Within r2SCAN+rVV10, an N dangling bond (backed by two Ga and one Al) near the interface of Si3N4 on the polar faces of Al0.25Ga0.75N (1.0 Å into the Al0.25Ga0.75N from interface 2, the N face, (000-1), of Al0.25Ga0.75N against Si3N4, total charge 0, reaction: N• + H2 → N-H + H) (remark: one path at one site in one model; the bonds that change differ from those named; the released atom ends up bonded, not free; an end point may not be fully relaxed; more than one step, with one saddle converged; the path dips below its end; not checked against measurements) is found to have a reverse barrier of 0.59 eV.
Within ωB97M-V//ωB97X-D3(BJ), gaseous SnMe2(vinyl) (name: dimethyl(vinyl)tin) is found to have a Sn 5p share of the extra electron's orbital in the relaxed anion of 53 %, a Sn 5s share of the extra electron's orbital in the relaxed anion of 23 %, a C 2p share of the extra electron's orbital in the relaxed anion of 13 %, a H 1s share of the extra electron's orbital in the relaxed anion of 6 % and a root-mean-square radius of the extra electron's orbital in the relaxed anion of 2.1 Å.